| Crystal | Space group | Method | Result |
|---|---|---|---|
| Ca2CuRuO6 | P21/c | r²SCAN | electron density of states mass 2.4 m_e; effective density of conduction states at 300 K 9.5e+19 per cm³; distance to the next conduction band of its spin 0.00 eV; distance to the conduction bottom of the other spin 0.64 eV; hole mass 2.2 m_e; hole density of states mass 1.6 m_e |
| Li2Ga3SbO8 | R-3m, rhombohedral | r²SCAN | electron density of states mass 0.38 m_e; effective density of conduction states at 300 K 5.8e+18 per cm³; distance to the next conduction band 2.50 eV; hole mass 4.1 m_e; hole density of states mass 9.9 m_e; effective density of valence states at 300 K 7.9e+20 per cm³ |
| C4H4BrN2O3Rb | P21/c | r2SCAN+rVV10 | electron density of states mass 9.6 m_e; effective density of conduction states at 300 K 7.4e+20 per cm³; distance to the next conduction band 0.00 eV; hole mass 18 m_e; hole density of states mass 9.6 m_e; effective density of valence states at 300 K 7.5e+20 per cm³ |
| C7H5Cl2N3 | P-1 | r2SCAN+rVV10 | electron density of states mass 8.6 m_e; effective density of conduction states at 300 K 6.3e+20 per cm³; distance to the next conduction band 0.01 eV; hole mass 4.4 m_e; hole density of states mass 4.9 m_e; effective density of valence states at 300 K 2.8e+20 per cm³ |
| SrRu2O6 | P6_3/mcm, hexagonal | r²SCAN | electron density of states mass 5.8 m_e; effective density of conduction states at 300 K 3.5e+20 per cm³; distance to the next conduction band of its spin 0.13 eV; hole mass 1.8 m_e; hole density of states mass 4.8 m_e; effective density of valence states at 300 K 2.6e+20 per cm³ |
| Rb2F13 | P-1, triclinic | r²SCAN | electron density of states mass 6.9 m_e; effective density of conduction states at 300 K 4.5e+20 per cm³; distance to the next conduction band of its spin 0.58 eV; distance to the conduction bottom of the other spin 0.69 eV; hole mass 8.1 m_e; hole density of states mass 9.7 m_e |
| PbYCuSe2S | Cmcm, orthorhombic | r²SCAN | electron density of states mass 2.5 m_e; effective density of conduction states at 300 K 9.9e+19 per cm³; distance to the next conduction band 0.00 eV; hole mass 1.8 m_e; hole density of states mass 4.2 m_e; effective density of valence states at 300 K 2.1e+20 per cm³ |
| K2V8O21 | C2/m, monoclinic | r²SCAN | electron density of states mass 2.9 m_e; effective density of conduction states at 300 K 1.2e+20 per cm³; distance to the next conduction band 0.35 eV; hole mass 6.9 m_e; hole density of states mass 7.8 m_e; effective density of valence states at 300 K 5.5e+20 per cm³ |
| LaCuTe2 | P21/c | r2SCAN+rVV10 | electron density of states mass 0.59 m_e; effective density of conduction states at 300 K 1.1e+19 per cm³; distance to the next conduction band 0.15 eV; hole mass 0.39 m_e; hole density of states mass 0.53 m_e; effective density of valence states at 300 K 9.7e+18 per cm³ |
| CsCuF4 | I4/mcm, tetragonal | r²SCAN | electron density of states mass 15 m_e; effective density of conduction states at 300 K 1.4e+21 per cm³; distance to the next conduction band 0.00 eV; hole mass 15 m_e; hole density of states mass 20 m_e; effective density of valence states at 300 K 2.2e+21 per cm³ |
| Rb2Cr2O7 | P-1, triclinic | r²SCAN | electron density of states mass 16 m_e; effective density of conduction states at 300 K 1.7e+21 per cm³; distance to the next conduction band 0.00 eV; hole mass 13 m_e; hole density of states mass 13 m_e; effective density of valence states at 300 K 1.2e+21 per cm³ |
| Tl3HoI6 | C2, monoclinic | r2SCAN+rVV10 | electron density of states mass 0.59 m_e; effective density of conduction states at 300 K 1.1e+19 per cm³; distance to the next conduction band 0.47 eV; hole mass 0.67 m_e; hole density of states mass 0.69 m_e; effective density of valence states at 300 K 1.4e+19 per cm³ |